Simulation summary

| compound | space group | method | remark | mixing enthalpy with respect to C2/m Zr₃Se₄ and C2/m Hf₃Se₄ [meV atom⁻¹] |
|---|---|---|---|---|
| Hf2ZrSe4 | P1 | TM | doubtful: it includes the strain energy of another functional's geometry | -5.723 |